With PBEsol+DMFT, we obtain for monoclinic MnZnCl2 (C2/m) a long-time d-shell moment in the paramagnet (maximum over sites) of 4.852 Bohr magnetons and a max. instantaneous d moment of 4.866 Bohr magnetons.
With PBEsol+DMFT, we obtain for B1 niobium(IV) carbide ((110) in-plane biaxial strain of +1%) a long-time d-shell moment in the paramagnet (maximum over sites) of 0.063 Bohr magnetons, a max. instantaneous d moment of 1.654 Bohr magnetons and a mass enhancement m*/m of 1.061.
Calculations on tetragonal TaTiNbAu (P4mm) with PBEsol+DMFT yield a long-time d-shell moment in the paramagnet (maximum over sites) of 0.131 Bohr magnetons, a max. instantaneous d moment of 1.722 Bohr magnetons and a mass enhancement m*/m of 1.089.
Calculations on orthorhombic dimanganese nitride (Mn2N) (Pnnm) with PBEsol+DMFT yield a long-time d-shell moment in the paramagnet (maximum over sites) of 2.647 Bohr magnetons and a max. instantaneous d moment of 3.116 Bohr magnetons.